Calculated properties

Q: What does DFT-r2SCAN give for NbNi$_2$ in I4/mmm, No. 139?
A: The lowest optical phonon at the zone centre (negative if imaginary) is 186.9 cm⁻¹.

Q: What does SCAN+rVV10 give for Rb4HIBr2 in P2/m?
A: The formation energy is -1.55 eV per atom.

Task: estimate the PET-OMAD-S+D3(BJ) (machine-learned potential) result for BiS$_6$Sb$_3$ in Cm, No. 8 (at 0.5 GPa).
Answer: lowest optical phonon at the zone centre (negative if imaginary) 51.90 cm⁻¹

Q: What does DFT-PBEsol give for Cs$_4$CuKO$_2$S in P4/mmm, No. 123 (remark: doubtful)?
A: The mean electronic relative permittivity is 3.578 and the long-wavelength refractive index (mean over directions) is 1.892.

Q: What does rVV10+SOC give for WAuSe4 in P2/m?
A: The density of states within about 0.4 eV of the Fermi level is 0.452 states/eV per atom.

Task: estimate the DFT-PBEsol result for Ag$_2$Ba$_2$O$_3$ in C2/m, No. 12.
Answer: static dielectric constant 11.3

Task: estimate the DFT-r2SCAN result for Ga$_2$MgSSe$_2$Te in P1, No. 1.
Answer: mean electronic relative permittivity 6.039 and long-wavelength refractive index (mean over directions) 2.458

Q: What does DFT-PBEsol give for Ge$_3$SiY$_4$ in Cm, No. 8?
A: The density of states within about 0.4 eV of the Fermi level is 0.515 states/eV per atom, the highest zone-centre vibration of the computed cell is 295.3 cm⁻¹ and the energy of mixing from YSi and YGe in the Cmcm structure is 3.719 meV/atom.

Task: estimate the DFT-PBEsol result for Ti3W2 in R-3m.
Answer: density of states within about 0.2 eV of the Fermi level 1.239 states/eV per atom

Q: What does DFT-HSE06 give for Cd$_2$HgS$_2$Te in I$\bar{4}$m2, No. 119 (remark: without LO-TO splitting)?
A: The highest zone-center phonon frequency is 265 cm⁻¹.

Q: What does DFT-r2SCAN give for BrFr$_6$ISe$_2$ in P$\bar{6}$m2, No. 187 (-1% biaxial strain in the (0001) plane)?
A: The volume is 58.6 Å³ per atom.

Q: What does DFT-PBEsol give for CInLa in P4/nmm, No. 129?
A: The volume is 23.3 Å³ per atom.